DFT results

The F-Al pair (F_O–Al_Hf) in hafnium zirconate (HfZrO4) [Pc] (polar orthorhombic phase, Hf and Zr in alternate (001) planes, charge -1, spin 1/2, on the O site with 2 Hf and 1 Zr at a mean 2.11 Å, about C1 symmetry, nucleus: Zr with 7 O at 2.07 to 2.26 Å, 3.52 Å from the atom with the most spin) was studied in DD-PBE0 on HSE06 geometries (remark: hardly checked against measurements for such a metal; much of the isotropic part may be the PAW potential's error; the isotropic part is numerically unsure by about 3 MHz; the orbital term is left out, and may be large; the isotropic part lacks core polarization), where its ⁹¹Zr isotropic hyperfine coupling constant equals -17.1 MHz. The Si-Cl pair (Si_Zr–Cl_O) in monoclinic zirconium(IV) oxide (charge 0, spin 1/2, on the O site with 3 Zr at a mean 2.09 Å, about C1 symmetry, nucleus: Zr with 7 O at 2.05 to 2.32 Å, 5.65 Å from the atom with the most spin) was studied in r2SCAN on HSE06 geometries (remark: hardly checked against measurements for such a metal; this charge is never the stable one; much of the isotropic part may be the PAW potential's error; the isotropic part is numerically unsure by about 3 MHz; the orbital term is left out, and may be large; the isotropic part lacks core polarization; in a test radical the isotropic part was over 25% off the all-electron value), where its ⁹¹Zr isotropic hyperfine coupling constant equals -5.34 MHz.